Formula; Space group; System; Functional; Remark; Result
non-crystalline In-Ga oxide of metal composition In:Ga = 1:5; -; "O atom (bonded to 3 Ga; 3.31 Å from the defect) at interstitial H (charge +1; as a hydroxyl; nearest metals Ga at 2.3 Å, Ga at 2.6 Å, Ga at 2.8 Å, Ga at 2.8 Å and Ga at 2.8 Å)"; HSE06 on r²SCAN geometries; "such values missed their lab check; a learned potential made the glass"; quadrupole coupling C_Q of ¹⁷O 6.55 MHz
clean (001)-oriented monoclinic HfO2 surface; -; "surface Hf atom (bonded to 4 O and 2 H; 0.8 Å below the adsorbate-free surface's top heavy atom) beside reacted Si2H6 (split into H5Si2 (on Hf and O) and H (on Hf)), at a coverage of 0.95/nm²"; PBEsol ΔSCF on r²SCAN+rVV10 geometries; "its lab check passed, but had no case like this; the surface is metastable, as it has a lower form; its calibration, in a metal, may not carry over; other products may be lower; less sure for a transition metal in a compound"; core-level Hf 4f7/2 binding energy (from the vacuum level of the adsorbate-free surface, calibrated to one measured line) 21.60 eV
3C-SiC (F-43m) with Zn on 3.12% of the Si sites (1.5×10²¹ cm⁻³); -; periodic array of neutral dopants, at the undoped r2SCAN lattice; DFT (r2SCAN); not checked against measurements; "mean linear lattice strain if the cell were freed 0.235 %; linear lattice strain per dopant density 1.55 Å³; calculated change in the band gap from the dopants' lattice strain alone 0.005 eV"
bare Mo(110); -; F atom (bonded to C, and to Mo of the surface) of intact adsorbed CH3F, coverage 0.89 per nm²; RPBE ΔSCF on r²SCAN+rVV10 geometries; not checked against measurements; core-level F 1s binding-energy shift (relative to F bonded to C in gaseous CH3F, after adding the adsorbate-free surface's work function) -1.62 eV
vitreous InGaZnO4; -; reaction Zn-O + HBr → Zn-Br + H-O of one molecule with one Zn-O bond, at one 1.98 Å bond picked as typical, with the attacked Zn bonded to 4 O, and the leaving O to 3 Zn and 1 In at angles of 86°, 109° and 114° to the bond, before the molecule comes; r²SCAN+rVV10; a learned potential made the glass; "Bader charge of the attacked Zn 1.28 e; Bader charge of the leaving O -1.26 e"
Pd2Si; P-62m; carbon trapped by the palladium vacancy, most favorable of the nonequivalent Pd sites, C surrounded by 2 Si and 2 Pd atoms; DFT (r2SCAN); -; "vibrational energy ħω of C in the fixed host (lowest of three modes) 34 meV; vibrational energy ħω of C in the fixed host (middle of three modes) 45 meV; vibrational energy ħω of C in the fixed host (highest of three modes) 98 meV"
quartz (SiO2); P3221; lithium–carbon defect pair (Li_i–C_O), net spin moment: 1 μB for charge +2, 2 μB for charge +1, metastable defect configuration for charge +2; DFT (r2SCAN); "one charge is never the lowest (negative U); it has rearranged away from the named sites; the pair isn't bound at some charges; this method missed its lab check"; "transition level above valence band (+2/+1) 0.02 eV; transition level below conduction band (+2/+1) 6.58 eV"
surface-chlorinated α-Al2O3(0001) with terminal Cl and bridging OH coverages of 5.1 and 5.1 nm⁻², respectively; -; etch step *AlCl + HF(g) → *AlCl-F + H (on 1 O) (HF splitting its H-F bond), 1.37 nm² surface cell; RPBE//r²SCAN+rVV10; "not checked against measurements; the saddle may be that of another motion"; "activation barrier (from the adsorbed state) 0.41 eV; transition-state energy (relative to the separated reactants) 0.40 eV; reverse barrier 0.19 eV"
SiH3SiHSiH3 adsorbate on Co/Si-terminated CoSi(100) with a preadsorbed iPr-amd density of 1.3 nm⁻²; -; 1.56 nm² cell, iPr-amd: N,N'-diisopropylacetamidinate; RPBE//rev-vdW-DF2; "the same calculation in rev-vdW-DF2 missed its lab check on clean surfaces; the clean surface's cell may differ in width"; change in adsorption energy from the clean surface (positive if weaker) 1.57 eV
wurtzite BeO; -; carbon dopant on a beryllium site (CBe), q = -2, off-site relaxation to a geometry resembling C_i + neighboring vacancy; hybrid DFT (HSE06); -; "distance from C to O (the nearest O among the neighbors of C and of its starting site) 1.27 Å; stretching force constant between C and O (the nearest O among the neighbors of C and of its starting site) 59.5 eV/Å²; distance from C to Be (the nearest Be among the neighbors of C and of its starting site) 1.66 Å; stretching force constant between C and Be (the nearest Be among the neighbors of C and of its starting site) 15.8 eV/Å²; distance from C to Be (the 2nd nearest Be among the neighbors of C and of its starting site) 1.69 Å; stretching force constant between C and Be (the 2nd nearest Be among the neighbors of C and of its starting site) 14.1 eV/Å²"
β-Si3N4(0001) with 6.0 NH2/nm² and 6.0 NH/nm²; -; band of the rock of NH2 bonded to Si (4 modes per cell) at the reacting site after the step Mo(CO)6 → Mo(CO)5* + CO, cell area 1.5 nm²; rev-vdW-DF2; "such values missed their lab check in r2SCAN+rVV10; the product may have lower forms"; harmonic wavenumber (intensity-weighted mean) 853 cm-1
intergranular diffusion of F along the Σ5 (310)[001] symmetrical tilt boundary in fcc Ir; -; -; DFT (r2SCAN); this method missed its lab check; "energy of the substitutional F above the most stable state of F there 0.00 eV; energy of the pair of substitutional F and a vacancy on Ir sites above the most stable state of F there 0.94 eV; energy of the interstitial F above the most stable state of F there 0.10 eV"
Ru; P63/mmc; ordered alloy with V on 1 of 16 Ru sites, neutral Ru15V cell of symmetry P-6m2, in tension along [0001], other stresses relaxed; DFT (r2SCAN); "not checked against measurements; earlier instabilities weren't tested; the pure host has one before its peak"; "ideal tensile strength (first peak of the true stress) 42.0 GPa; engineering tensile strain at the peak stress 10.5 %; change in the ideal tensile strength from the pure host's -7.7 %"
gaseous PbBr2; -; name: lead dibromide; binary-encounter-Bethe (BEB) theory on G0W0 levels//ωB97X-D3(BJ); "not checked against measurements; too low, as an outer core shell is left out"; "electron-impact ionization rate coefficient (Maxwellian electrons, kT = 2 eV) 6.6e-16 m³/s; electron-impact ionization rate coefficient (Maxwellian electrons, kT = 3 eV) 5e-15 m³/s; electron-impact ionization rate coefficient (Maxwellian electrons, kT = 5 eV) 2.8e-14 m³/s; electron-impact ionization rate coefficient (Maxwellian electrons, kT = 10 eV) 1.2e-13 m³/s"
antipolar Pbca Hf0.5Zr0.5O2 (211) slab in vacuum (5 cation layers); -; orientation given in the axes of a 10.0 × 5.2 × 5.1 Å cell, Hf planes alternating with Zr planes, 3 HF per surface, in-plane cell area 90 Å²; r²SCAN+rVV10; "not checked against measurements; sensitive to the arrangement of H; the k-mesh can miss a band edge"; "ionisation energy (face with the higher vacuum level) 7.85 eV; ionisation energy (face with the lower vacuum level) 7.16 eV; electron affinity (face with the higher vacuum level) 3.40 eV; electron affinity (face with the lower vacuum level) 2.71 eV; calculated band gap (counting any surface states) 4.5 eV"
single tin adatom at the B-type step edge, with its triangular microfacet, on silver (111); -; -; DFT-PBEsol; the adatom is metastable, as it's lower once it enters or rearranges the surface; energy at the step's foot relative to the terrace -0.729 eV
the aqueous cleavage of the Zr-N bond of Zr(OH)3-NHZr(OH)3 (a cluster model of the oxidised surface of a nitride of Zr) by H2O2 (keeping its O-O bond); -; 3 further explicit waters, etchant at 1 mol/L, a path on which the metal first binds the new group; ωB97M-V/SMD//B3LYP-D4; "this method missed its lab check; includes the metal's uptake of water; the metal may hold too few waters; forms with a further bridge, which can be much lower, were left out"; "Gibbs energy of the first transition state relative to the separated reactants (Zr-O forms, 25 °C) -125.6 kJ/mol; Gibbs energy of the second transition state relative to the separated reactants (H transfer, 25 °C) -127.0 kJ/mol; Gibbs energy of the third intermediate relative to the separated reactants (with the bond whole and a new group other than water on the metal, 25 °C) -176.7 kJ/mol"
h-BN; P63/mmc; B on N's site next to B on N's site, at the measured lattice, charge -1, spin 1/2, about Cs symmetry, nucleus: B with 4 B at 1.56 to 1.82 Å, part of the defect and with the most spin, mean of 2 alike; r²SCAN on HSE06 geometries; in a test radical the isotropic part was over 25% off the all-electron value; "isotropic ¹¹B hyperfine coupling a 8.42 MHz; axial ¹¹B hyperfine coupling b (A∥ = a + 2b) 13.8 MHz"
Ru2Al3; I4/mmm; Os2Al3-type, (001)[010] shear, other stress components relaxed; DFT (r2SCAN); -; shear modulus (at small strain) 125 GPa
a shorted capacitor of wurtzite Al0.67Sc0.33N (0001) between Ru(0001) electrodes; -; 8 cation planes thick, ordered alloy with zigzag chains of the rarer cation, hcp Ru strained to fit the film, abrupt single-domain model, with 1 N added for each outermost cation at its top interface, at the top electrode; r²SCAN+rVV10; "this method missed its lab check; includes any change in the interface's bonding"; "change in the electron barrier on polarization switching (pointing away from the electrode minus toward it) 0.51 eV; effective screening length 0.022 Å"
ZnSe (F-43m) with As on 3.12% of the Se sites (6.9×10²⁰ cm⁻³); -; periodic array of neutral dopants, at the undoped r2SCAN lattice, no spin-orbit coupling; LAK on r²SCAN geometries; not checked against measurements; "shift on doping of the lowest level into which the valence band edge splits (minority spin) -0.336 eV; spectral weight of the lowest level into which the valence band edge splits (minority spin) 24 %; shift on doping of the second-lowest level into which the valence band edge splits (minority spin) 0.226 eV; spectral weight of the second-lowest level into which the valence band edge splits (minority spin) 75 %"
MoP; P-6m2; Zn_i migration; DFT (r2SCAN); not checked against measurements; "migration barrier (in all three dimensions) 1.70 eV; solution energy at the highest saddle (against bulk Zn) 6.17 eV"
alpha-Ga2O3; R-3c; boron dopant on a gallium site (BGa), orientationally averaged, 1×10²⁰ cm⁻³ defects in the +4 charge state, B displaced from the lattice site on relaxation, without phonon–carrier scattering; r²SCAN + T-matrix and Boltzmann transport; "this method missed its lab check on dopants that give free carriers; the defect's scattering is probably a little low; rough, as an atom is too loosely held to be harmonic"; "reduction of the lattice thermal conductivity at 300 K 42 %; added thermal resistivity at 300 K 45 m K/kW"
4H-SiC; -; iron dopant on a silicon site (FeSi), hexagonal Si site, spin moment 3 μB in charge state +1 and 4 μB in charge state 0; HISS; "the spin is unsure; such barriers missed their lab check, and real ones can be far lower"; Marcus capture barrier (hole capture at charge 0) 0.03 eV
MoS2; -; primary Mo recoil, 2H phase, S coordination 6, 150 atoms, 0 K, r2SCAN+rVV10 a and c, recoil ~3° from the direction opposite one bond, 42° from the nearest bond, polar angle 47° from c, impact parameter 1.3 Å relative to the S atom 3.8 Å ahead, one trajectory, recoil energy 27.1 eV; DFT (r2SCAN); not checked against measurements; energy stored in the relaxed damage 8.77 eV
monoclinic ZrO2; -; titanium–scandium defect pair (TiZr–ScZr), charge 0, spin 1/2, about C1 symmetry, nucleus: Sc with 7 O at 2.12 to 2.34 Å, part of the defect, 2.19 Å from the atom with the most spin; PBEsol on HSE06 geometries; a lower, rearranged state exists; net spin on the atom (in its Voronoi cell) -0.008 electrons
otherwise H-covered Si(110); -; band of the Si-H stretch of SiH bonded to three Si (2 modes per cell) at the reacting site after the step SiHCl3(g) → SiHCl2* + Cl* (at two bonded surface atoms (bare Ge and bare Ge)), 1.3 nm² cell; DFT-PBEsol; "not checked against measurements; the product may have lower forms; rough, from few k-points"; infrared intensity (per cell, summed over both in-plane directions) 53 km/mol
copper on Sc sites in the Al3Sc(111) / Ta-terminated WC-type TaN(0001) coincidence interface; -; one solute atom per 0.87 nm², with TaN strained -1.6% and -1.6% to fit a 1:4 surface-cell match at 0° rotation; DFT (r2SCAN); "not checked against measurements; an idealized interface, with no sites tried inside the TaN; the host has moments that may be an artifact; the conductor would break within itself first"; free-surface segregation energy from a substitutional site in bulk Al3Sc (negative if bound) (solute on the Al3Sc fracture surface) -0.54 eV
non-crystalline Ga-Zn oxide of metal composition Ga:Zn = 5:1; -; "O atom (bonded to 2 Ga and 1 Zn; 3.68 Å from the defect) at interstitial H (charge -1; as a hydroxyl; nearest metals Zn at 2.5 Å, Ga at 2.5 Å, Ga at 2.5 Å, Ga at 2.6 Å and Ga at 2.8 Å)"; HSE06 on r²SCAN geometries; "such values missed their lab check; a learned potential made the glass; metals trap two of the electrons; includes a lasting rearrangement of the glass"; quadrupole coupling C_Q of ¹⁷O 6.45 MHz
system of one B atom and a single unsupported 1H-WSe2 sheet without defects; -; activated complex for permeation; r²SCAN+rVV10; "bonds of the sheet break open; the top is no saddle, but the path's highest minimum"; calculated gap between the filled and empty levels at Γ (in a periodic sheet of 81 atoms) 0.53 eV
CuAu-I ordered In0.5Ga0.5As; P-4m2; hydrogen–vacancy defect pair (H_i–V_As), In and Ga in alternate (001) planes (the real alloy is mostly random), charge +2, C2v symmetry, local vibrational mode: the 3rd highest of 3, a bend or wag of H across its bonds to In and In; PBEsol at r²SCAN's lattice; the structure may be metastable in r2SCAN; harmonic wavenumber (64-site cell, one k-point) 526 cm-1
the reaction NH3* + Cl* → NH2* + HCl* on Si-terminated Mo5Si3(110); -; -; r²SCAN+rVV10//rev-vdW-DF2; not checked against measurements; reaction energy (each species adsorbed separately) 1.16 eV